Calculated properties

formula & space group & functional & remark & highest optical phonon frequency at Γ [1/cm] \\
\hline
monoclinic ordered In0.5GaAl0.5O3 & No. 15 & DFT-r2SCAN & without LO-TO splitting & 764 \\
hexagonal Fe6TiGe6 & No. 191 & DFT-r2SCAN & without LO-TO splitting & 340 \\